Calculated properties

* ScSbO4 (P21/c): MACE-MPA-0 (machine-learned potential) modulus of rigidity (Hill average) 90.07 GPa, Young's modulus (Voigt–Reuss–Hill average) 229.1 GPa, νH 0.272, polycrystalline longitudinal sound velocity 7.421 km/s, transverse sound velocity vt of the polycrystalline aggregate 4.153 km/s, ΘD (elastic) 597.4 K
* Cd3Zn3S5Te (P3m1): DFT (PBEsol) modulus of rigidity (Hill average) 19.12 GPa, Young's modulus (Voigt–Reuss–Hill average) 51.97 GPa, C11 87.15 GPa, C12 47.52 GPa, C13 42.21 GPa, C33 118.2 GPa
* CdIn4Sb4S (R3m): DFT (PBEsol) modulus of rigidity (Hill average) 19.55 GPa, Young's modulus (Voigt–Reuss–Hill average) 51.06 GPa, C11 74.28 GPa, C12 31.02 GPa, C13 26.13 GPa, C33 79.23 GPa
* rhodium gallium sulfide RhGaS (Pmn21): PET-OMat-S (machine-learned potential) modulus of rigidity (Hill average) 48.29 GPa, Young's modulus (Voigt–Reuss–Hill average) 126.4 GPa, νH 0.308, polycrystalline longitudinal sound velocity 5.050 km/s, transverse sound velocity vt of the polycrystalline aggregate 2.658 km/s, ΘD (elastic) 347.0 K
* LaCuOS (P4/nmm): DFT (PBEsol) modulus of rigidity (Hill average) 46.47 GPa, Young's modulus (Voigt–Reuss–Hill average) 119.8 GPa, C11 189.3 GPa, C12 52.98 GPa, C13 65.51 GPa
* CsCuClBr (Cmcm): MACE-MPA-0 (machine-learned potential) modulus of rigidity (Hill average) 8.16 GPa, Young's modulus (Voigt–Reuss–Hill average) 21.22 GPa, νH 0.300, polycrystalline longitudinal sound velocity 2.667 km/s, transverse sound velocity vt of the polycrystalline aggregate 1.425 km/s, ΘD (elastic) 149.0 K
* HgGe2ZnTe4 (C2/m): PET-OMat-S (machine-learned potential) modulus of rigidity (Hill average) 12.65 GPa, Young's modulus (Voigt–Reuss–Hill average) 33.24 GPa, νH 0.313, polycrystalline longitudinal sound velocity 2.569 km/s, transverse sound velocity vt of the polycrystalline aggregate 1.339 km/s, ΘD (elastic) 148.5 K
* Sn7GeAs8Se8 (P2): PET-OMat-S+D3(BJ) (machine-learned potential) modulus of rigidity (Hill average) 13.94 GPa, Young's modulus (Voigt–Reuss–Hill average) 35.30 GPa, frequency of the highest optical mode at Γ in the computed cell 275.6 cm^-1, alloy formation enthalpy from the Pnna parent compounds GeAsSe and SnAsSe 3.511 meV/atom, νH 0.266
* BaCaCO3F2 (P63/mmc): SevenNet-0 (machine-learned potential) modulus of rigidity (Hill average) 20.44 GPa, Young's modulus (Voigt–Reuss–Hill average) 53.83 GPa, νH 0.317, polycrystalline longitudinal sound velocity 4.351 km/s, transverse sound velocity vt of the polycrystalline aggregate 2.253 km/s, ΘD (elastic) 310.1 K
* Tl2Ga2STe3 (P3m1): rVV10 modulus of rigidity (Hill average) 11.49 GPa, Young's modulus (Voigt–Reuss–Hill average) 30.01 GPa, C11 51.22 GPa, C12 17.77 GPa, C13 13.47 GPa, C33 42.02 GPa
* sodium calcium silver bromide NaCa2AgBr6 (R3): DFT (PBEsol) modulus of rigidity (Hill average) 8.14 GPa, Young's modulus (Voigt–Reuss–Hill average) 22.26 GPa, C11 37.63 GPa, C12 22.45 GPa, C13 23.64 GPa, C33 37.82 GPa
* Cs2RbPF6 (Fm-3m): PET-MAD-S 1.6 (machine-learned potential) modulus of rigidity (Hill average) 14.51 GPa, Young's modulus (Voigt–Reuss–Hill average) 38.20 GPa, C11 67.68 GPa, C12 18.26 GPa, C44 10.00 GPa, νH 0.317